formula; case; functional; remark; result
N-for-O substitution in the amorphous HfO2 layer of an Pt(111)-electrode stack; N = 9.9×10¹³ cm⁻², a-HfO2 site coordinated to 4 Hf, 8.9 Å from the electrode's outermost plane at interface 1; DFT (r2SCAN); one site in one model; "formal charge state of the defect at the electrode's E_F -1 e; number of electrons transferred from the defect to the electrode (Bader) -0.40; Bader charge of the N atom -1.74 e; distance from the N atom to its nearest bonded neighbour, Hf 2.060 Å"
Mg on Hf's site in a stack of monoclinic HfO2(010) between Mo(110) electrodes with 5.6 more O per nm²; 10.6 Å from the electrode's outer plane at interface 2, in the monoclinic HfO2, at a site bonded to 7 O, 9.4×10¹³ per cm²; hybrid DFT (HSE06); one site in one model; "formal charge state of the defect at the electrode's E_F -2 e; number of electrons transferred from the defect to the electrode (Bader) -0.83; distance from the Mg atom to its nearest bonded neighbour, O 2.010 Å; Bader charge of the Mg atom 1.77 e"